First-principles data

Q: What does GGA-PBEsol give for La₂O₃ [P3̄m1] (A-type structure, in shear on (11-20) along [0001], other stresses relaxed) (remark: the same calculation in r2SCAN missed its lab check; the indices depend on the axes' setting, which may be turned 180° about c from the usual one)?
A: The ideal shear strength (first maximum of the true stress) is 5.99 GPa.